crystal & method & remark & harmonic free energy of adsorption at 10 Pa (200 °C) [eV] & harmonic free energy of adsorption at 10 Pa (300 °C) [eV] & harmonic free energy of adsorption at 10 Pa (400 °C) [eV] \\
\hline
cyclo-[CH$_{2}$CH$_{2}$CH$_{2}$CH$_{2}$CH$_{2}$] on Al-terminated NiAl(100) & rev-vdW-DF2 & this method missed its lab check on binding energies & 0.71 & 0.94 & 1.16 \\
Hf(N(CH3)2)3Cp adsorbed on Si-terminated HfSi(210) (axes b < c < a) & rev-vdW-DF2 & this method missed its lab check on binding energies & 0.06 & 0.40 & 0.74 \\
H$_{2}$O/Ni$_{2}$Al$_{3}$(10-11) (Al-terminated) & rev-vdW-DF2 & this method missed its lab check on binding energies & 0.34 & 0.56 & 0.77 \\
CH$_{2}$NH adsorbed on the Al/Ru-terminated RuAl(110) surface & optB88-vdW//rev-vdW-DF2 & the same calculation in rev-vdW-DF2 missed its lab check on binding energies & -0.50 & -0.23 & 0.04 \\